Formula  Symmetry  Theory  Result
Cr2O3F  #4  r²SCAN+U  average volume per atom 9.9 Å^3/atom
TaAlLi4N4  #10  HSE06  calculated smallest direct band-gap energy Eg,dir 2.39 eV; calculated density 5.51 g/cc; decomposition energy ΔEd (compound minus competing phases) 137 meV atom⁻¹